DFT results

Task: estimate the r2SCAN with a full core hole result for an O atom (neighbours In at 2.08 Å (which has 6 O), In at 2.11 Å (6 O), In at 2.14 Å (5 O), In at 2.32 Å (6 O)) in amorphous In-Ga oxide (In:Ga = 2:1) (defect-free, quenched sample 2, 1 eV broadening, energy scale calibrated to ZnO's measured peak) (remark: not checked against measurements; a learned potential made the glass).
Answer: peak cross-section of the O K-edge absorption (1st of 3 peaks) 1.04 Mb, peak cross-section of the O K-edge absorption (2nd of 3 peaks) 0.74 Mb and peak cross-section of the O K-edge absorption (3rd of 3 peaks) 0.86 Mb

Q: What does LAK with a full core hole on r2SCAN geometries give for an O atom (neighbours Ga at 1.87 Å (which has 4 O), Ga at 1.87 Å (4 O), Ga at 1.92 Å (4 O)) in amorphous oxide of Ga and Zn in the atomic ratio 5:1 (defect-free, melt-quenched sample 8, broadened by 1 eV, energy scale aligned to the experimental peak of ZnO) (remark: not checked against measurements; a learned potential made the glass)?
A: The peak cross-section of the O K-edge absorption (the only peak) is 1.80 Mb.

Q: What does LAK with a full core hole on r2SCAN geometries give for an O atom (neighbours Ga at 1.77 Å (which has 4 O), Ga at 1.79 Å (4 O)) in amorphous oxide of In and Ga in the atomic ratio 1:1 (defect-free, melt-quenched sample 8, broadened by 1 eV, energy scale aligned to the experimental peak of ZnO) (remark: not checked against measurements; a learned potential made the glass)?
A: The peak cross-section of the O K-edge absorption (1st of 2 peaks) is 0.86 Mb and the peak cross-section of the O K-edge absorption (2nd of 2 peaks) is 0.67 Mb.

Task: estimate the LAK with a full core hole on r2SCAN geometries result for an O atom (neighbours In at 2.12 Å (which has 6 O), In at 2.13 Å (5 O), In at 2.17 Å (6 O), In at 2.17 Å (6 O)) in amorphous In2O3 (defect-free, melt-quenched sample 6, broadened by 1 eV, energy scale aligned to the experimental peak of ZnO) (remark: not checked against measurements; a learned potential made the glass).
Answer: peak cross-section of the O K-edge absorption (1st of 3 peaks) 1.15 Mb, peak cross-section of the O K-edge absorption (2nd of 3 peaks) 0.66 Mb and peak cross-section of the O K-edge absorption (3rd of 3 peaks) 0.71 Mb

Task: estimate the r2SCAN with a full core hole result for an O atom (neighbours Ga at 1.82 Å (which has 4 O), Zn at 1.95 Å (4 O), In at 2.02 Å (6 O), In at 2.61 Å (6 O); 3.82 Å from the defect) at an O vacancy (charge +2; the missing O was bonded to 1 In, 1 Ga and 1 Zn; nearest metals Zn at 2.3 Å, In at 3.3 Å, Ga at 3.3 Å and In at 3.6 Å) in low-density non-crystalline InGaZnO4 (mass density 4.75 g/cm³) (smeared by 1 eV, energy axis anchored to the peak position measured for ZnO) (remark: not checked against measurements; a learned potential made the glass).
Answer: peak cross-section of the O K-edge absorption (1st of 4 peaks) 0.68 Mb, peak cross-section of the O K-edge absorption (2nd of 4 peaks) 0.90 Mb, peak cross-section of the O K-edge absorption (3rd of 4 peaks) 0.95 Mb and peak cross-section of the O K-edge absorption (4th of 4 peaks) 0.37 Mb

Task: estimate the r2SCAN with half a core hole result for an O atom (of a hydroxyl; neighbours In at 2.14 Å (which has 6 O), In at 2.31 Å (6 O), In at 2.46 Å (6 O); H at 0.977 Å; 0.98 Å from the defect) at interstitial H (charge +1; as a hydroxyl; nearest metals In at 2.6 Å, In at 2.7 Å, In at 2.8 Å, Ga at 2.8 Å and In at 2.9 Å) in amorphous phase of In-Ga-Zn-O with 3:1:2 cation stoichiometry (smeared by 1 eV, energy axis anchored to the peak position measured for ZnO) (remark: not checked against measurements; a learned potential made the glass).
Answer: peak cross-section of the O K-edge absorption (1st of 3 peaks) 0.87 Mb, peak cross-section of the O K-edge absorption (2nd of 3 peaks) 0.97 Mb and peak cross-section of the O K-edge absorption (3rd of 3 peaks) 1.27 Mb

Task: estimate the LAK with a full core hole on r2SCAN geometries result for an O atom (neighbours Ga at 1.82 Å (which has 4 O), In at 2.09 Å (6 O), In at 2.14 Å (6 O)) in amorphous phase of In-Ga-Zn-O with 3:2:1 cation stoichiometry (defect-free, melt-quenched sample 4, broadened by 1 eV, energy scale aligned to the experimental peak of ZnO) (remark: not checked against measurements; a learned potential made the glass).
Answer: peak cross-section of the O K-edge absorption (1st of 2 peaks) 0.78 Mb and peak cross-section of the O K-edge absorption (2nd of 2 peaks) 0.92 Mb

Q: What does r2SCAN with a full core hole give for an O atom (neighbours Zn at 1.91 Å (which has 4 O), Zn at 1.95 Å (4 O), Zn at 2.00 Å (4 O), Ga at 2.08 Å (5 O)) in amorphous oxide of Ga and Zn in the atomic ratio 1:5 (defect-free, melt-quenched sample 1, broadened by 1 eV, energy scale aligned to the experimental peak of ZnO) (remark: not checked against measurements; a learned potential made the glass)?
A: The peak cross-section of the O K-edge absorption (1st of 2 peaks) is 1.13 Mb and the peak cross-section of the O K-edge absorption (2nd of 2 peaks) is 0.92 Mb.

Task: estimate the r2SCAN with half a core hole result for an O atom (neighbours Ga at 1.85 Å (which has 5 O), Ga at 1.86 Å (4 O), Zn at 2.05 Å (5 O), Ga at 2.07 Å (6 O)) in amorphous phase of In-Ga-Zn-O with 1:4:1 cation stoichiometry (defect-free, melt-quenched sample 7, broadened by 1 eV, energy scale aligned to the experimental peak of ZnO) (remark: not checked against measurements; a learned potential made the glass).
Answer: peak cross-section of the O K-edge absorption (1st of 5 peaks) 1.29 Mb, peak cross-section of the O K-edge absorption (2nd of 5 peaks) 1.18 Mb, peak cross-section of the O K-edge absorption (3rd of 5 peaks) 0.73 Mb, peak cross-section of the O K-edge absorption (4th of 5 peaks) 0.76 Mb and peak cross-section of the O K-edge absorption (5th of 5 peaks) 0.61 Mb

Q: What does LAK with a full core hole on r2SCAN geometries give for an O atom (neighbours Ga at 1.83 Å (which has 4 O), Ga at 1.86 Å (4 O), Zn at 1.89 Å (4 O)) in amorphous oxide of Ga and Zn in the atomic ratio 2:1 (defect-free, melt-quenched sample 5, broadened by 1 eV, energy scale aligned to the experimental peak of ZnO) (remark: not checked against measurements; a learned potential made the glass)?
A: The peak cross-section of the O K-edge absorption (1st of 3 peaks) is 1.33 Mb, the peak cross-section of the O K-edge absorption (2nd of 3 peaks) is 1.22 Mb and the peak cross-section of the O K-edge absorption (3rd of 3 peaks) is 0.45 Mb.

Q: What does r2SCAN with half a core hole give for an O atom (neighbours Ga at 1.92 Å (which has 4 O), Zn at 2.00 Å (4 O), Zn at 2.01 Å (4 O), Zn at 2.15 Å (4 O); 3.04 Å from the defect) at an O vacancy (charge 0; the missing O was bonded to 2 Ga and 1 Zn; nearest metals Ga at 1.7 Å, Zn at 1.9 Å, Ga at 2.9 Å, Ga at 3.0 Å and Ga at 3.6 Å) in amorphous oxide of Ga and Zn in the atomic ratio 1:1 (smeared by 1 eV, energy axis anchored to the peak position measured for ZnO) (remark: not checked against measurements; a learned potential made the glass; includes a lasting rearrangement of the glass)?
A: The peak cross-section of the O K-edge absorption (1st of 3 peaks) is 1.26 Mb, the peak cross-section of the O K-edge absorption (2nd of 3 peaks) is 1.10 Mb and the peak cross-section of the O K-edge absorption (3rd of 3 peaks) is 0.50 Mb.

Q: What does r2SCAN with a full core hole give for an O atom (neighbours Zn at 2.03 Å (which has 4 O), Zn at 2.03 Å (4 O), In at 2.12 Å (5 O), In at 2.21 Å (5 O)) in amorphous In-Zn oxide (In:Zn = 1:1) (defect-free, quenched sample 7, 1 eV broadening, energy scale calibrated to ZnO's measured peak) (remark: not checked against measurements; a learned potential made the glass)?
A: The peak cross-section of the O K-edge absorption (1st of 4 peaks) is 0.74 Mb, the peak cross-section of the O K-edge absorption (2nd of 4 peaks) is 0.85 Mb, the peak cross-section of the O K-edge absorption (3rd of 4 peaks) is 0.84 Mb and the peak cross-section of the O K-edge absorption (4th of 4 peaks) is 0.39 Mb.

Task: estimate the LAK with a full core hole on r2SCAN geometries result for an O atom (neighbours Zn at 2.01 Å (which has 5 O), In at 2.13 Å (5 O), In at 2.15 Å (6 O), In at 2.55 Å (5 O)) in amorphous phase of In-Ga-Zn-O with 5:1:6 cation stoichiometry (defect-free, melt-quenched sample 6, broadened by 1 eV, energy scale aligned to the experimental peak of ZnO) (remark: not checked against measurements; a learned potential made the glass).
Answer: peak cross-section of the O K-edge absorption (1st of 3 peaks) 1.26 Mb, peak cross-section of the O K-edge absorption (2nd of 3 peaks) 0.83 Mb and peak cross-section of the O K-edge absorption (3rd of 3 peaks) 0.62 Mb

Task: estimate the LAK with a full core hole on r2SCAN geometries result for an O atom (of a hydroxyl; neighbours Zn at 2.06 Å (which has 4 O), Zn at 2.07 Å (4 O), In at 2.18 Å (6 O); H at 0.979 Å; 0.98 Å from the defect) at interstitial H (charge +1; as a hydroxyl; nearest metals Zn at 2.3 Å, Zn at 2.5 Å, Zn at 2.5 Å, Zn at 2.5 Å and In at 2.6 Å) in amorphous In-Zn oxide (In:Zn = 1:3) (1 eV broadening, energy scale calibrated to ZnO's measured peak) (remark: not checked against measurements; a learned potential made the glass).
Answer: peak cross-section of the O K-edge absorption (the only peak) 1.34 Mb

Task: estimate the LAK with a full core hole on r2SCAN geometries result for an O atom (neighbours Ga at 1.91 Å (which has 4 O), Ga at 1.92 Å (5 O), In at 2.18 Å (6 O); 3.41 Å from the defect) at an O vacancy (charge +2; the missing O was bonded to 4 In; nearest metals In at 2.0 Å, In at 2.2 Å, In at 2.5 Å, Ga at 3.2 Å and In at 3.5 Å) in amorphous oxide of In and Ga in the atomic ratio 1:2 (smeared by 1 eV, energy axis anchored to the peak position measured for ZnO) (remark: not checked against measurements; a learned potential made the glass; includes a lasting rearrangement of the glass).
Answer: peak cross-section of the O K-edge absorption (1st of 2 peaks) 1.15 Mb and peak cross-section of the O K-edge absorption (2nd of 2 peaks) 0.35 Mb

Q: What does r2SCAN with half a core hole give for an O atom (neighbours Zn at 1.98 Å (which has 4 O), Zn at 1.99 Å (4 O), Zn at 2.00 Å (4 O), In at 2.08 Å (5 O); 2.38 Å from the defect) at an O vacancy (charge +2; the missing O was bonded to 2 In and 2 Zn; nearest metals In at 2.4 Å, Zn at 2.5 Å, Zn at 2.7 Å, In at 2.8 Å and Zn at 2.9 Å) in amorphous oxide of In and Zn in the atomic ratio 1:2 (smeared by 1 eV, energy axis anchored to the peak position measured for ZnO) (remark: not checked against measurements; a learned potential made the glass; includes a lasting rearrangement of the glass)?
A: The peak cross-section of the O K-edge absorption (1st of 6 peaks) is 0.84 Mb, the peak cross-section of the O K-edge absorption (2nd of 6 peaks) is 0.92 Mb, the peak cross-section of the O K-edge absorption (3rd of 6 peaks) is 0.89 Mb, the peak cross-section of the O K-edge absorption (4th of 6 peaks) is 0.85 Mb, the peak cross-section of the O K-edge absorption (5th of 6 peaks) is 0.52 Mb and the peak cross-section of the O K-edge absorption (6th of 6 peaks) is 0.60 Mb.